[r2SCAN on HSE06 geometries] monoclinic HfO2 in P21/c, Sn on Hf's site next to W on Hf's site, charge +1, spin 1/2, about C1 symmetry, nucleus: Hf with 7 O at 2.03 to 2.24 Å, 3.29 Å from the atom with the most spin (remark: hardly checked against measurements for such a metal; the isotropic part lacks core polarization): isotropic component of the ¹⁷⁷Hf hyperfine tensor = 6.00 MHz, dipolar ¹⁷⁷Hf hyperfine coupling constant T (A∥ = a_iso + 2T) = 0.33 MHz